DFT results

intermetallic Ru2NiAl [Fm-3m, No. 225], (001) biaxial strain, ε = +1% | GGA-PBEsol | density of states within about 0.2 eV of the Fermi level 1.144 states/eV per atom | mean Fermi velocity 2.747 10⁵ m/s | energy relative to the unstrained cell 1.689 meV/atom | mean in-plane stress, positive in tension 2.231 GPa